Calculated properties

Hf2 Se8 Sn1 Zr1 (P3m1), indium at the tin position (In_Sn), sublattice concentration 1/4 by rVV10 -> substitution energy 0.3 eV
BeZn5S3Se3 (Cm), Te substituting for S (site 2 of 3), 1 in 9 by SCAN+rVV10 (remark: doubtful: it includes the strain energy of another functional's geometry) -> substitution energy 1.3 eV